Calculated properties

[PET-OMAD-S (machine-learned potential)] RuTa₈ in I4/mmm, No. 139, +3% biaxial strain parallel to (100): atomic volume = 17.6 Å³/atom
[sX-LDA] Ga₂AgCuS₃Te in Cm, No. 8: computed minimum direct band gap = 0.927 eV
[rev-vdW-DF2] SeOI₂ in Pmmn, No. 59: electron effective mass m* = 0.26 m_0
[r²SCAN] ScNaCs₂Cl₆ double perovskite in Fm3̄m, No. 225, in the Cs₂NaTbCl₆ lattice (remark: doubtful): direction-averaged hole mass mh (harmonic mean) = 2.038 m_0
[r²SCAN] NbRu2Zn in Fm-3m: theoretical density = 10.32 g/cm^3, average nearest-neighbor distance = 2.661 Å, cell length a = 6.145 Å, average nearest-neighbor distance at the 8-coordinate Nb site = 2.661 Å
[GGA-PBEsol] AlLu₃O₆ in Cmc2₁, No. 36, +1.2% biaxial strain parallel to (100): electron effective mass m* = 0.36 m_0
[PET-OMAD-S (machine-learned potential)] Al₂Sr₃Ge₂ in Immm, No. 71, -1.5% biaxial strain parallel to (100): energy difference ΔE with respect to the unstrained lattice = 3.401 meV/atom, mean in-plane stress (negative in compression) = -1.357 GPa
[GGA-PBEsol] Sn₂Co₄LuLa₃ in Amm2, No. 38, under 3 GPa: DOS within ~0.2 eV of EF = 0.848 states/eV per atom, spin polarization near the Fermi level = -7.08 %, highest spin moment of any atom = 0.448 μ_B